WRe2S5Te (P3m1), on the lattice of WTa2S5Te / r²SCAN+D3(BJ) / lowest optical phonon at the zone centre (negative if imaginary): 17.71 cm⁻¹
IrNi<sub>5</sub> intermetallic (Cmmm, orthorhombic) / SevenNet-l3i5 (machine-learned potential) / lowest optical phonon at the zone centre (negative if imaginary): 130.7 cm⁻¹
Cs2NaCdF6 (Fm-3m), at 4 GPa / SevenNet-l3i5 (machine-learned potential) / lowest optical phonon at the zone centre (negative if imaginary): 27.13 cm⁻¹
Pd<sub>2</sub>Au<sub>3</sub>In<sub>3</sub> intermetallic (P-62m, hexagonal) / DFT (r2SCAN) / lowest optical phonon at the zone centre (negative if imaginary): 29.66 cm⁻¹